DFT results

TiNb5 [Cmmm] by r²SCAN (remark: without LO-TO splitting) -> highest-frequency Γ mode without LO–TO splitting 220 1/cm
CoCuSn8 [C222] by SevenNet-l3i5 (machine-learned potential) (remark: without LO-TO splitting) -> highest-frequency Γ mode without LO–TO splitting 152 1/cm
Ba2LaNbO6 [R-3], +1.6% biaxial strain in the (0001) plane by r²SCAN (remark: without LO-TO splitting) -> highest-frequency Γ mode without LO–TO splitting 745 1/cm
cubic titanium trialuminide, strained +4.5% in shear between [110] and [001] by EAM (force field) (remark: without LO-TO splitting) -> highest-frequency Γ mode without LO–TO splitting 414 1/cm